[r²SCAN molecular dynamics] monolayer of MoS2, then modified (S replaced by Cl: 1.4 per nm²), recoil ejection of Cl from the surface, kick along the outward normal to the Cl atom, which has 3 Cl-Mo bonds to the surface and is outermost, 1.40 nm² cell at 0 K, one trajectory after a recoil of 3.066 eV (remark: the fragment may still share charge with the slab where its flight was stopped): force pulling the Cl atom back toward the surface at 14.46 fs = 1.37 eV/Å, force pulling the Cl atom back toward the surface at 27.32 fs = 1.06 eV/Å, force pulling the Cl atom back toward the surface at 44.92 fs = 0.86 eV/Å, force pulling the Cl atom back toward the surface at 65.51 fs = 0.72 eV/Å, force pulling the Cl atom back toward the surface at 85.65 fs = 0.44 eV/Å, force pulling the Cl atom back toward the surface at 115.37 fs = 0.21 eV/Å